Simulation summary

RPBE on r2SCAN geometries run on cubic zirconium(IV) carbide (ZrC) (Fm-3m, cubic), Rh diffusion via vacancies, substituting for Zr, as a complex with a vacant Zr site (remark: the same calculation in r2SCAN missed its lab check; a lower path may be missing) finished: E_a for diffusion at constant c_v = 3.17 eV
RPBE on r2SCAN geometries run on hexagonal pentatitanium trisilicide (Ti5Si3) (P63/mcm, hexagonal), Ca diffusion via vacancies, substituting for Ti, as a complex with a vacant Ti site (remark: the same calculation in r2SCAN missed its lab check; an upper bound) finished: E_a for diffusion at constant c_v = 2.51 eV
optB86b-vdW on r2SCAN geometries run on cubic trinickel silicide (Ni3Si) (Pm-3m, cubic), Pd diffusion via vacancies, substituting for Ni, as a complex with a vacant Ni site (remark: the same calculation in r2SCAN missed its lab check; an upper bound) finished: E_a for diffusion at constant c_v = 0.93 eV
PBEsol on r2SCAN geometries run on orthorhombic titanium monosilicide (TiSi) (Pnma, orthorhombic), La diffusion via vacancies, on the Si site, paired with a V_Si, axes b < c < a (remark: the same calculation in r2SCAN missed its lab check) finished: E_a for diffusion at constant c_v = 0.90 eV
PBEsol on r2SCAN geometries run on hexagonal Ta2AlC (P63/mmc, hexagonal), Be diffusion via vacancies, substituting for Al, as a complex with a vacant Al site (remark: the same calculation in r2SCAN missed its lab check) finished: E_a for diffusion at constant c_v = 0.76 eV
PBEsol on r2SCAN geometries run on MoC (P-6m2), La migration by the vacancy mechanism, on Mo's site, paired with a vacancy of Mo (remark: the same calculation in r2SCAN missed its lab check) finished: E_a for diffusion at constant c_v = 1.77 eV
RPBE on r2SCAN geometries run on cubic OsAl (Pm-3m, cubic), In diffusion via vacancies, substituting for Al, as a complex with a vacant Al site (remark: the same calculation in r2SCAN missed its lab check; an upper bound) finished: E_a for diffusion at constant c_v = 3.32 eV
optB86b-vdW on r2SCAN geometries run on cubic ruthenium monoaluminide (RuAl) (Pm-3m, cubic), vanadium diffusion via vacancies, initial configuration V on Ru site plus V(Ru), ground-state pair has V shifted to the Al site (remark: the same calculation in r2SCAN missed its lab check; an upper bound) finished: E_a for diffusion at constant c_v = 1.56 eV